First-principles data

crystal; functional; remark; maximum possible log10 k∞ at 200 °C, k∞ in s⁻¹; maximum possible log10 k∞ at 300 °C, k∞ in s⁻¹; maximum possible log10 k∞ at 400 °C, k∞ in s⁻¹
the gas-phase reaction Sn(C5Me5)2 → Sn(C5Me5) + C5Me5; a collision-limit estimate on r2SCAN-D4//PBE0-D3(BJ); not checked against measurements; -4.0; 0.2; 3.1
gas-phase reaction LaCp2(OH) → LaCp2 + OH; a collision-limit estimate on ωB97M-V//PBE0-D3(BJ); not checked against measurements; -40.8; -30.6; -23.5
gas-phase reaction Hf(iPr)(OMe)3 → Hf(OMe)3 + iPr; a collision-limit estimate on CCSD(T)//PBE0-D3(BJ); not checked against measurements; -11.0; -5.6; -1.8
the gas-phase reaction InMe2(SiH3) → InMe(SiH3) + Me; a collision-limit estimate on ωB97M-V//PBE0-D3(BJ); not checked against measurements; -11.3; -6.2; -2.6